First-principles data

amorphous In-Ga-Zn oxide (In:Ga:Zn = 2:1:2), O atom (bonded to 1 In and 3 Zn; 3.37 Å from the defect) at an O vacancy (charge +2; the missing O was bonded to 1 In and 2 Ga; nearest metals Ga at 2.6 Å, In at 2.7 Å, Ga at 2.8 Å, Zn at 3.3 Å and Ga at 3.3 Å) / DFT-r2SCAN (remark: such values missed their lab check; a learned potential made the glass) / quadrupole coupling C_Q of ¹⁷O -3.77 MHz / field-gradient asymmetry η 0.55